{"formula": "amorphous Ga-Zn oxide (Ga:Zn = 1:5)", "case": "Zn atom (bonded to 5 O; to 4 O without the defect; 2.49 Å from the defect) at interstitial H (charge +1; as a hydroxyl; nearest metals Zn at 2.5 Å, Zn at 2.5 Å, Ga at 2.7 Å, Zn at 2.9 Å and Zn at 3.3 Å)", "xc": "HSE06 on r²SCAN geometries", "remark": "such values missed their lab check; a learned potential made the glass", "⁶⁷Zn quadrupolar coupling constant C_Q [MHz]": -18.2}
{"formula": "a-In-Zn-O (cation ratio In:Zn = 2:1)", "case": "Zn atom (bonded to 4 O; 3.51 Å from the defect) at an O vacancy holding one H (charge -1; as H on metal; the missing O was bonded to 2 In and 2 Zn; nearest metals Zn at 1.8 Å, In at 1.8 Å, Zn at 2.3 Å, In at 2.3 Å and Zn at 3.3 Å)", "xc": "r²SCAN", "remark": "such values missed their lab check; a learned potential made the glass; the structure isn't a minimum in HSE06; it may ionize in a larger cell; metals trap two of the electrons, and in HSE06 such forms are almost never as stable as charge +1", "⁶⁷Zn quadrupolar coupling constant C_Q [MHz]": 38.4, "quadrupolar asymmetry": 0.33}
{"formula": "a-In-Zn-O (cation ratio In:Zn = 1:3)", "case": "Zn atom (bonded to 4 O; 3.53 Å from the defect) at an O vacancy (charge +2; the missing O was bonded to 1 In and 2 Zn; nearest metals Zn at 2.2 Å, In at 2.2 Å, Zn at 2.2 Å, Zn at 2.5 Å and Zn at 2.8 Å)", "xc": "HSE06 on r²SCAN geometries", "remark": "such values missed their lab check; a learned potential made the glass", "⁶⁷Zn quadrupolar coupling constant C_Q [MHz]": -17.2}
{"formula": "amorphous Ga-Zn oxide (Ga:Zn = 1:2)", "case": "Zn atom (bonded to 4 O at 1.96 to 2.04 Å), defect-free, quenched sample 5", "xc": "LAK on r²SCAN geometries", "remark": "such values missed their lab check; a learned potential made the glass", "⁶⁷Zn quadrupolar coupling constant C_Q [MHz]": 24.0}
{"formula": "amorphous InGaZnO4 of low density (5.53 g/cm³)", "case": "Zn atom (bonded to 5 O; 2.46 Å from the defect) at two interstitial H from a split H2 (charge 0; as one H on metal and a hydroxyl; the metals nearest to either H are Zn at 1.6 Å, Ga at 2.4 Å, Zn at 2.5 Å, Ga at 2.6 Å and Zn at 2.7 Å)", "xc": "r²SCAN", "remark": "such values missed their lab check; a learned potential made the glass", "⁶⁷Zn quadrupolar coupling constant C_Q [MHz]": -16.1, "quadrupolar asymmetry": 0.67}
{"formula": "a-In-Zn-O (cation ratio In:Zn = 1:5)", "case": "Zn atom (bonded to 4 O; 2.89 Å from the defect) at interstitial H (charge +1; as a hydroxyl; nearest metals In at 2.5 Å, Zn at 2.5 Å, Zn at 2.6 Å, Zn at 2.8 Å and Zn at 2.8 Å)", "xc": "HSE06 on r²SCAN geometries", "remark": "such values missed their lab check; a learned potential made the glass; includes a lasting rearrangement of the glass", "⁶⁷Zn quadrupolar coupling constant C_Q [MHz]": 12.2}
{"formula": "amorphous 1:1:4 indium-gallium-zinc oxide", "case": "Zn atom (bonded to 4 O; 3.80 Å from the defect) at an O vacancy holding one H (charge +1; as H on metal; the missing O was bonded to 1 In, 1 Ga and 2 Zn; nearest metals Ga at 1.8 Å, Zn at 2.0 Å, In at 2.5 Å, Zn at 2.6 Å and Ga at 3.2 Å)", "xc": "r²SCAN", "remark": "such values missed their lab check; a learned potential made the glass; the sign means little, as η is near 1", "⁶⁷Zn quadrupolar coupling constant C_Q [MHz]": 15.0, "quadrupolar asymmetry": 0.93}
{"formula": "a-Ga-Zn-O (cation ratio Ga:Zn = 1:1)", "case": "Zn atom (bonded to 4 O at 1.90 to 2.16 Å), melt-quench model no. 5, without defects", "xc": "r²SCAN with semicore states", "remark": "such values missed their lab check; a learned potential made the glass", "⁶⁷Zn quadrupolar coupling constant C_Q [MHz]": 31.6}
{"formula": "a-In-Zn-O (cation ratio In:Zn = 1:2)", "case": "Zn atom (neighbours O at 1.98, 2.01 and 2.02 Å; H at 1.63 Å; nearest metal Zn at 2.68 Å; 1.63 Å from the defect) at an O vacancy holding one H (charge +1; as H on metal; the missing O was bonded to 3 Zn; nearest metals Zn at 1.7 Å, Zn at 1.8 Å, Zn at 2.7 Å, Zn at 2.9 Å and Zn at 3.2 Å)", "xc": "HSE06 on r²SCAN geometries", "remark": "such values missed their lab check; a learned potential made the glass", "⁶⁷Zn quadrupolar coupling constant C_Q [MHz]": 27.3, "quadrupolar asymmetry": 0.34}
{"formula": "amorphous In-Ga-Zn oxide (In:Ga:Zn = 1:3:6)", "case": "Zn atom (bonded to 4 O; 2.28 Å from the defect) at interstitial H (charge -1; as a hydroxyl; nearest metals Zn at 2.3 Å, Zn at 2.3 Å, Zn at 2.6 Å, Zn at 2.7 Å and In at 2.8 Å)", "xc": "r²SCAN", "remark": "such values missed their lab check; a learned potential made the glass; metals trap two of the electrons, and in HSE06 such forms are almost never as stable as charge +1", "⁶⁷Zn quadrupolar coupling constant C_Q [MHz]": 23.7, "quadrupolar asymmetry": 0.61}
{"formula": "a-Ga-Zn-O (cation ratio Ga:Zn = 2:1)", "case": "Zn atom (bonded to 4 O; 3.76 Å from the defect) at an O vacancy holding one H (charge +1; as H on metal; the missing O was bonded to 2 Ga and 1 Zn; nearest metals Ga at 1.9 Å, Zn at 2.0 Å, Ga at 2.5 Å, Ga at 2.5 Å and Zn at 3.5 Å)", "xc": "r²SCAN", "remark": "such values missed their lab check; a learned potential made the glass; includes a lasting rearrangement of the glass", "⁶⁷Zn quadrupolar coupling constant C_Q [MHz]": 22.7, "quadrupolar asymmetry": 0.27}
{"formula": "amorphous 1:1:2 indium-gallium-zinc oxide", "case": "Zn atom (bonded to 5 O; 2.00 Å from the defect) at an O vacancy with one H 4.3 Å away (charge -1; as H on metal; the missing O was bonded to 2 In and 2 Zn; the metals nearest to the vacant site are In at 1.7 Å, Zn at 1.9 Å, Zn at 2.0 Å, Zn at 2.6 Å and Zn at 3.3 Å)", "xc": "LAK on r²SCAN geometries", "remark": "such values missed their lab check; a learned potential made the glass; it may ionize in a larger cell; metals trap two of the electrons, and in HSE06 such forms are almost never as stable as charge +1; includes a lasting rearrangement of the glass", "⁶⁷Zn quadrupolar coupling constant C_Q [MHz]": -15.2}
{"formula": "amorphous 2:1:3 indium-gallium-zinc oxide", "case": "Zn atom (bonded to 4 O; 2.83 Å from the defect) at an O vacancy (charge +2; the missing O was bonded to 3 In and 1 Zn; nearest metals In at 2.2 Å, Zn at 2.4 Å, In at 2.4 Å, In at 2.5 Å and Zn at 2.8 Å)", "xc": "LAK on r²SCAN geometries", "remark": "such values missed their lab check; a learned potential made the glass", "⁶⁷Zn quadrupolar coupling constant C_Q [MHz]": 22.2}
{"formula": "amorphous 5:1:6 indium-gallium-zinc oxide", "case": "Zn atom (bonded to 4 O at 1.91 to 2.13 Å), melt-quench model no. 6, without defects", "xc": "r²SCAN with semicore states", "remark": "such values missed their lab check; a learned potential made the glass", "⁶⁷Zn quadrupolar coupling constant C_Q [MHz]": 38.7}
{"formula": "amorphous 2:3:1 indium-gallium-zinc oxide", "case": "Zn atom (bonded to 4 O; 3.90 Å from the defect) at an O vacancy holding one H (charge -1; as H on metal; the missing O was bonded to 1 In, 1 Ga and 1 Zn; nearest metals In at 1.8 Å, Zn at 2.1 Å, Ga at 2.3 Å, In at 3.2 Å and In at 3.3 Å)", "xc": "LAK on r²SCAN geometries", "remark": "such values missed their lab check; a learned potential made the glass; it may ionize in a larger cell; metals trap two of the electrons, and in HSE06 such forms are almost never as stable as charge +1; includes a lasting rearrangement of the glass; the sign means little, as η is near 1", "⁶⁷Zn quadrupolar coupling constant C_Q [MHz]": -19.2}
{"formula": "amorphous In-Ga-Zn oxide (In:Ga:Zn = 3:2:1)", "case": "Zn atom (bonded to 4 O at 1.93 to 2.20 Å), defect-free, quenched sample 5", "xc": "LAK on r²SCAN geometries", "remark": "such values missed their lab check; a learned potential made the glass", "⁶⁷Zn quadrupolar coupling constant C_Q [MHz]": -26.8}
{"formula": "a-In-Zn-O (cation ratio In:Zn = 5:1)", "case": "Zn atom (bonded to 4 O; 3.16 Å from the defect) at interstitial H (charge -1; as H on metal; nearest metals Zn at 1.7 Å, In at 2.0 Å, Zn at 2.5 Å, Zn at 3.2 Å and In at 3.3 Å)", "xc": "r²SCAN", "remark": "such values missed their lab check; a learned potential made the glass; usually not the lowest form at this charge", "⁶⁷Zn quadrupolar coupling constant C_Q [MHz]": -10.3, "quadrupolar asymmetry": 0.70}
{"formula": "amorphous 2:1:1 indium-gallium-zinc oxide", "case": "Zn atom (bonded to 4 O; 3.36 Å from the defect) at an O vacancy holding one H (charge -1; as H on metal; the missing O was bonded to 1 Ga and 2 Zn; nearest metals Zn at 1.6 Å, Ga at 1.6 Å, Zn at 2.6 Å, Zn at 2.7 Å and Zn at 3.4 Å)", "xc": "HSE06 on r²SCAN geometries", "remark": "such values missed their lab check; a learned potential made the glass; it may ionize in a larger cell; metals trap two of the electrons, and in HSE06 such forms are almost never as stable as charge +1", "⁶⁷Zn quadrupolar coupling constant C_Q [MHz]": -10.1}
{"formula": "amorphous 2:1:2 indium-gallium-zinc oxide", "case": "Zn atom (bonded to 4 O; 2.88 Å from the defect) at an O vacancy (charge 0; the missing O was bonded to 2 In and 2 Ga; nearest metals In at 1.9 Å, Ga at 2.1 Å, Ga at 2.2 Å, In at 2.4 Å and Zn at 2.9 Å)", "xc": "HSE06 on r²SCAN geometries", "remark": "such values missed their lab check; a learned potential made the glass; it may ionize in a larger cell", "⁶⁷Zn quadrupolar coupling constant C_Q [MHz]": 29.3}
{"formula": "amorphous 1:3:2 indium-gallium-zinc oxide", "case": "Zn atom (with a share of the trapped electrons; neighbours O at 2.03, 2.10 and 2.16 Å; nearest metal Ga at 2.45 Å; 1.16 Å from the defect) at an O vacancy (charge 0; the missing O was bonded to 1 Ga and 3 Zn; nearest metals Zn at 1.2 Å, Ga at 1.4 Å, Zn at 3.0 Å, Zn at 3.2 Å and Ga at 3.2 Å)", "xc": "r²SCAN", "remark": "such values missed their lab check; a learned potential made the glass; includes a lasting rearrangement of the glass", "⁶⁷Zn quadrupolar coupling constant C_Q [MHz]": -23.4, "quadrupolar asymmetry": 0.65}
{"formula": "amorphous 1:2:1 indium-gallium-zinc oxide", "case": "Zn atom (bonded to 3 O and 1 H; to 4 O without the defect; 1.77 Å from the defect) at an O vacancy holding two H (charge +2; as one H on metal and a hydroxyl; the missing O was bonded to 1 In, 1 Ga and 1 Zn; nearest metals Zn at 1.9 Å, Ga at 2.1 Å, In at 2.9 Å, Ga at 3.3 Å and Ga at 3.3 Å)", "xc": "HSE06 on r²SCAN geometries", "remark": "such values missed their lab check; a learned potential made the glass", "⁶⁷Zn quadrupolar coupling constant C_Q [MHz]": 14.5}
{"formula": "a-In-Zn-O (cation ratio In:Zn = 1:1)", "case": "Zn atom (bonded to 5 O at 2.00 to 2.32 Å), melt-quench model no. 6, without defects", "xc": "LAK on r²SCAN geometries", "remark": "such values missed their lab check; a learned potential made the glass", "⁶⁷Zn quadrupolar coupling constant C_Q [MHz]": -18.0}
{"formula": "amorphous 3:1:2 indium-gallium-zinc oxide", "case": "Zn atom (bonded to 4 O; 3.90 Å from the defect) at interstitial H (charge +1; as a hydroxyl; nearest metals In at 2.4 Å, In at 2.4 Å, Ga at 2.4 Å, Zn at 2.6 Å and Zn at 3.2 Å)", "xc": "LAK on r²SCAN geometries", "remark": "such values missed their lab check; a learned potential made the glass", "⁶⁷Zn quadrupolar coupling constant C_Q [MHz]": 19.4}
{"formula": "amorphous 1:4:1 indium-gallium-zinc oxide", "case": "Zn atom (bonded to 4 O; 3.86 Å from the defect) at an O vacancy (charge +2; the missing O was bonded to 2 Ga and 1 Zn; nearest metals Zn at 2.0 Å, Ga at 2.3 Å, Ga at 2.6 Å, In at 3.0 Å and Ga at 3.7 Å)", "xc": "LAK on r²SCAN geometries", "remark": "such values missed their lab check; a learned potential made the glass; includes a lasting rearrangement of the glass", "⁶⁷Zn quadrupolar coupling constant C_Q [MHz]": -15.1}